Computed values

Within rev-vdW-DF2, atomic H adsorbed on Al/Ni-terminated NiAl(110) precovered with 3.2 I per nm² (0.94 nm² cell) is found to have a shortest adsorbate-to-substrate H–Ni bond distance of 1.70 Å and a shortest adsorbate-to-substrate H–Al bond distance of 2.00 Å.

Within r²SCAN+rVV10, H2 on bare NiSi(010), Miller indices referred to the Pnma cell with b as the short axis (intact molecule, surface coverage 0.89 nm^-2) (remark: the thin slab distorts; the surface is metastable, as it has a lower form) is found to have a shortest H(adsorbate)-Ni(surface) bond length of 1.69 Å and a largest change in hydrogen-hydrogen bond length on adsorption of 0.075 Å.